monoclinic Al₂SeSTe [Cc]
functional: WC
remark: doubtful: it includes the strain energy of another functional's geometry
energy of mixing ΔE_mix (reference states: Al₂Se₂Te and Al₂S₂Te, both in space group I41md): 0.155 meV atom⁻¹